Computed values

When the Ag-Ni-In compound Ag3NiIn2 (Pm, No. 6) is calculated with HISS (remark: doubtful: it relaxed to a cell whose proportions differ from the given one's by over 8%), the DOS near EF (about ±0.4 eV) is 0.260 states/eV per atom.
We ran hybrid DFT (HSE06) on Ir3WO8 (iridium tungsten oxide) (Immm, No. 71) and found that its DOS near EF (about ±0.4 eV) is 0.102 states/eV per atom, its DOS spin polarization near EF is -22.08 % and its maximum site-projected spin moment is 0.330 μ_B.
When WFe3Si2 (tungsten iron silicide) (P4/mmm, No. 123) is calculated with rev-vdW-DF2, the DOS near EF (about ±0.4 eV) is 0.595 states/eV per atom.
When In7N3Sb4 (R3) (at 6 GPa) is calculated with r2SCAN-L, the DOS near EF (about ±0.4 eV) is 0.195 states/eV per atom.
We ran DFT (r2SCAN) on MgLa2TlN (magnesium lanthanum thallium nitride) (P4/mmm, No. 123) and found that its DOS near EF (about ±0.4 eV) is 0.365 states/eV per atom.
When TiVC2 (titanium vanadium carbide) (P4/mmm, No. 123) is calculated with hybrid DFT (HSE06), the DOS near EF (about ±0.4 eV) is 0.300 states/eV per atom.
We ran DFT (r2SCAN) on Y5Si2O12 (C2/m, No. 12) and found that its DOS near EF (about ±0.4 eV) is 0.521 states/eV per atom.
When TiMo3S6Te2 (P3m1, No. 156) is calculated with DFT (r2SCAN), the DOS near EF (about ±0.4 eV) is 0.173 states/eV per atom.
When Al5NP3Sb (Cm, No. 8) is calculated with DFT (r2SCAN), the DOS near EF (about ±0.4 eV) is 0.062 states/eV per atom and the ω_max(Γ) of the simulation cell is 662.2 1/cm.
When Y2ZrP3 (yttrium zirconium phosphide) (Fmmm, No. 69) is calculated with hybrid DFT (HSE06), the DOS near EF (about ±0.4 eV) is 0.227 states/eV per atom.
When the Sr-Sc-In-Ga compound Sr2Sc2InGa (Imma, No. 74) is calculated with optPBE-vdW, the DOS near EF (about ±0.4 eV) is 0.761 states/eV per atom and the enthalpy of mixing ΔH_mix from the P4/nmm end members SrScIn and SrScGa is 5.998 meV/atom.
When W2Ti2S7Se (P3m1, No. 156) (+1.5% biaxial strain in the (0001) plane) is calculated with HSEsol, the DOS near EF (about ±0.4 eV) is 0.189 states/eV per atom.